RuNb7Si8O32 (space group I-42m) | r²SCAN | shear modulus: 89 GPa | Young's modulus of elasticity: 235 GPa
Ta4ZnB (space group P4/nbm) | r²SCAN | shear modulus: 151 GPa | Young's modulus of elasticity: 370 GPa
Sr8Fe8O23 (space group I4/mmm) | r2SCAN+U | shear modulus: 88 GPa | Young's modulus of elasticity: 223 GPa
NaCo2In9 (space group P6/mmm) | r2SCAN+rVV10 | shear modulus: 33 GPa | Young's modulus of elasticity: 83 GPa
In₁₂AuZn₁₁Ag₁₂Se₃₆ (space group Cm, no. 8) | r2SCAN+rVV10 | shear modulus: 17 GPa | Young's modulus of elasticity: 45 GPa
Mg₂P₂Se₆ (space group C2/m, no. 12) | r2SCAN+rVV10 | shear modulus: 17 GPa | Young's modulus of elasticity: 43 GPa
Nb4W5 (space group I4/mmm) | r²SCAN | shear modulus: 92 GPa | Young's modulus of elasticity: 246 GPa
Sn₂Pd₈As (space group P4/mmm, no. 123) | r²SCAN | shear modulus: 50 GPa | Young's modulus of elasticity: 135 GPa
W₂CoYO₈ (space group P1̄, no. 2) | r2SCAN+U | shear modulus: 70 GPa | Young's modulus of elasticity: 183 GPa
Ti₄CeN₆ (space group Cmcm, no. 63) | r²SCAN | shear modulus: 152 GPa | Young's modulus of elasticity: 378 GPa
Al₅Co₆Fe (space group Cmmm, no. 65) | r²SCAN | shear modulus: 122 GPa | Young's modulus of elasticity: 298 GPa
AlZn₃Ti₄ (space group Pmmm, no. 47) | r²SCAN | shear modulus: 68 GPa | Young's modulus of elasticity: 170 GPa
Al₂Pd (space group Fm3̄m, no. 225) | r²SCAN | shear modulus: 39 GPa | Young's modulus of elasticity: 105 GPa
MnMgTe₂ (space group P4̄m2, no. 115) | r2SCAN+U | shear modulus: 13 GPa | Young's modulus of elasticity: 36 GPa
Sc₆TeSe₅ (space group C2/m, no. 12) | r²SCAN | shear modulus: 40 GPa | Young's modulus of elasticity: 104 GPa
monoclinic Ag2Mo2O7 (space group P21/c) | r²SCAN | shear modulus: 18 GPa | Young's modulus of elasticity: 50 GPa
hP12-tungsten diboride (space group P6₃/mmc, no. 194) | r²SCAN | shear modulus: 238 GPa | Young's modulus of elasticity: 578 GPa
ZrSiPo (space group P4/nmm, no. 129) | r²SCAN | shear modulus: 27 GPa | Young's modulus of elasticity: 67 GPa
Sr8Rh5 (space group Pm-3m) | r²SCAN | shear modulus: 14 GPa | Young's modulus of elasticity: 38 GPa
Gd₄Ni₂Si₂Bi (space group Pnma, no. 62) | r²SCAN | shear modulus: 41 GPa | Young's modulus of elasticity: 105 GPa
GaZn₇Sm₁₆Sb₃₂ (space group I4̄2m, no. 121) | r2SCAN+rVV10 | shear modulus: 36 GPa | Young's modulus of elasticity: 90 GPa
Zn₂NaF₆ (space group P3̄1m, no. 162) | r²SCAN | shear modulus: 22 GPa | Young's modulus of elasticity: 56 GPa
ZrPbTl₂Se₄ (space group C2/c, no. 15) | r²SCAN | shear modulus: 22 GPa | Young's modulus of elasticity: 56 GPa
YZrO3 (space group C2) | r²SCAN | shear modulus: 81 GPa | Young's modulus of elasticity: 209 GPa
CrTiC₂ (space group P6₃/mmc, no. 194) | r2SCAN+rVV10 | shear modulus: 195 GPa | Young's modulus of elasticity: 470 GPa
Zr₃HfO₈ (space group P1, no. 1) | r²SCAN | shear modulus: 109 GPa | Young's modulus of elasticity: 280 GPa
V₈Zr₃RhCa₄O₃₂ (space group I4̄2m, no. 121) | r²SCAN | shear modulus: 53 GPa | Young's modulus of elasticity: 141 GPa
Ga2AlN3 (space group Cmc21) | r2SCAN+rVV10 | shear modulus: 119 GPa | Young's modulus of elasticity: 300 GPa
HgLi₂SiSe₄ (space group I4̄2m, no. 121) | r2SCAN+rVV10 | shear modulus: 16 GPa | Young's modulus of elasticity: 43 GPa
Mo₂Zn₃O₉ (space group P2₁/m, no. 11) | PBEsol | shear modulus: 27 GPa | Young's modulus of elasticity: 67 GPa
Ta6OsPt (space group Pm-3) | r²SCAN | shear modulus: 130 GPa | Young's modulus of elasticity: 332 GPa
AlCdAsS (space group R3m, no. 160) | r2SCAN+rVV10 | shear modulus: 29 GPa | Young's modulus of elasticity: 77 GPa